DFT results

formula & symmetry & case & functional & remark & result \\
\hline
ordered MgTe0.8S0.2 & I-4m2, #119 & hole carriers & HSE06+SOC & - & Seebeck coefficient S at T = 900 K and doping concentration 1e+18 cm⁻³ 695 μV/K; Seebeck coefficient S at T = 900 K and doping concentration 1e+19 cm⁻³ 497 μV/K; Seebeck coefficient S at T = 900 K and doping concentration 1e+20 cm⁻³ 306 μV/K; Seebeck coefficient S at T = 900 K and doping concentration 1e+21 cm⁻³ 143 μV/K \\
Ba3SrGe2O8 & P-3m1, #164 & hole carriers & HSE06+SOC & The holes are so heavy that they may hop rather than move in bands, which the calculation assumes & Seebeck coefficient S at T = 900 K and doping concentration 1e+18 cm⁻³ 897 μV/K; Seebeck coefficient S at T = 900 K and doping concentration 1e+19 cm⁻³ 699 μV/K; Seebeck coefficient S at T = 900 K and doping concentration 1e+20 cm⁻³ 501 μV/K; Seebeck coefficient S at T = 900 K and doping concentration 1e+21 cm⁻³ 306 μV/K \\
SnO2 & Pbcn, #60 & electrons as charge carriers & r2SCAN+SOC & - & Seebeck coefficient S at T = 900 K and doping concentration 1e+18 cm⁻³ -443 μV/K; Seebeck coefficient S at T = 900 K and doping concentration 1e+19 cm⁻³ -250 μV/K; Seebeck coefficient S at T = 900 K and doping concentration 1e+20 cm⁻³ -92 μV/K \\
TaNiAs & Pnma, #62 & electrons as charge carriers & HSE06+SOC & - & Seebeck coefficient S at T = 900 K and doping concentration 1e+18 cm⁻³ 15 μV/K; Seebeck coefficient S at T = 900 K and doping concentration 1e+19 cm⁻³ 12 μV/K; Seebeck coefficient S at T = 900 K and doping concentration 1e+20 cm⁻³ -10 μV/K; Seebeck coefficient S at T = 900 K and doping concentration 1e+21 cm⁻³ -90 μV/K \\
MgSb2Se4 & C2/m, #12 & electrons as charge carriers & HSE06+SOC & - & Seebeck coefficient S at T = 900 K and doping concentration 1e+18 cm⁻³ -525 μV/K; Seebeck coefficient S at T = 900 K and doping concentration 1e+19 cm⁻³ -332 μV/K; Seebeck coefficient S at T = 900 K and doping concentration 1e+20 cm⁻³ -169 μV/K \\
PdP2O6 & Pmna, #53 & electrons as charge carriers & r2SCAN+SOC & The electrons are so heavy that they may hop rather than move in bands, which the calculation assumes & Seebeck coefficient S at T = 900 K and doping concentration 1e+18 cm⁻³ -812 μV/K; Seebeck coefficient S at T = 900 K and doping concentration 1e+19 cm⁻³ -613 μV/K; Seebeck coefficient S at T = 900 K and doping concentration 1e+20 cm⁻³ -415 μV/K; Seebeck coefficient S at T = 900 K and doping concentration 1e+21 cm⁻³ -213 μV/K \\
CsHS2O7 & P-1 & electrons & HSE06+SOC & - & Seebeck coefficient S at T = 900 K and doping concentration 1e+18 cm⁻³ -561 μV/K; Seebeck coefficient S at T = 900 K and doping concentration 1e+19 cm⁻³ -364 μV/K; Seebeck coefficient S at T = 900 K and doping concentration 1e+20 cm⁻³ -178 μV/K \\
hP12-WB2 & - & electrons as charge carriers & r2SCAN+SOC & The undoped crystal's own electrons and holes change the coefficient by 10 μV/K or more up to 10²¹ per cm³ at 300 K, up to 10²¹ at 600 K and up to 10²¹ at 900 K, and the second set's often at heavier doping and lower temperature too. Those values hang on the overlap, and on giving electrons and holes the same relaxation time. r2SCAN can close a real gap & Seebeck coefficient S at T = 900 K and doping concentration 1e+18 cm⁻³ -7 μV/K; Seebeck coefficient S at T = 900 K and doping concentration 1e+19 cm⁻³ -7 μV/K; Seebeck coefficient S at T = 900 K and doping concentration 1e+20 cm⁻³ -7 μV/K; Seebeck coefficient S at T = 900 K and doping concentration 1e+21 cm⁻³ -7 μV/K \\